DFT results

## Cr4Sb3AsO16 [Immm, #71]
r2SCAN+U results
formation energy per atom: -1.94 eV/atom

## Ba3Sr4Pd [I4/m, #87]
DFT (r2SCAN) results
formation energy per atom: -0.14 eV/atom

## Mg(HCO2)2 [I-42d, #122]
DFT-PBE results
formation energy per atom: -1.30 eV/atom

## MgZrOsSn [F-43m, #216]
DFT (r2SCAN) results
formation energy per atom: -0.31 eV/atom

## CoBeAl [I4mm]
DFT (r2SCAN) results
formation energy per atom: -0.32 eV/atom

## TlSnI3 [Imma]
DFT (r2SCAN) results
formation energy per atom: -0.59 eV/atom

## UZrO4Cl2 [Pm], no spin
r2SCAN+rVV10 results
formation energy per atom: -2.89 eV/atom

## HfTa2VO6 [P1, #1], non-spin-polarized
DFT-PBE results
formation energy per atom: -2.61 eV/atom

## Ag2SnBr2F4 [I4/mmm, #139]
r2SCAN+rVV10 results
formation energy per atom: -1.61 eV/atom

## Li2CoBO4 [I-4]
r2SCAN+U results
formation energy per atom: -2.06 eV/atom

## Rb2PaTaSe6 [P6_3mc, #186], non-spin-polarized
r2SCAN+rVV10 results
formation energy per atom: -1.32 eV/atom

## Mn2VO6 [P-421m]
r2SCAN+U results
formation energy per atom: -2.06 eV/atom

## Li2SnSe3 [Cc, #9]
DFT (r2SCAN) results
formation energy per atom: -0.96 eV/atom

## LaYBeO4 [P2_1/c, #14]
DFT (r2SCAN) results
formation energy per atom: -3.52 eV/atom

## VBr2Cl [Fddd]
r2SCAN+U results
formation energy per atom: -1.20 eV/atom

## NaPrPt2 [Fm-3m]
DFT (r2SCAN) results
formation energy per atom: -0.71 eV/atom